{"compound": "an In dangling bond (backed by two As and one O) near the interface of Al2O3 on In-terminated InAs(001)", "system": "0.7 Å into the InAs from interface 2, the lower cation-terminated (001) face of InAs against Al2O3, total charge +1, reaction: In-H + H in a bond of the channel → bare In + H2", "method": "r²SCAN + transition-state theory with a kT/h prefactor", "remark": "one path at one site in one model; not checked against measurements", "log10 of the zero-point-corrected forward rate per second (at 125 °C)": 5.9, "log10 of the zero-point-corrected forward rate per second (at 400 °C)": 9.0, "log10 of the zero-point-corrected reverse rate per second (at 125 °C)": -3.6, "log10 of the zero-point-corrected reverse rate per second (at 400 °C)": 3.4}
{"compound": "the reaction RhO(acac)* → Rh(acac)* + O* on Rh(100)", "system": "acac: acetylacetonate", "method": "harmonic transition-state theory on RPBE//rev-vdW-DF2", "log10 of the forward rate constant in s⁻¹ (200 °C)": 6.5, "log10 of the forward rate constant in s⁻¹ (300 °C)": 7.7, "log10 of the forward rate constant in s⁻¹ (400 °C)": 8.5, "log10 of the backward rate constant in s⁻¹ (300 °C, per site at unit coverages)": 7.6}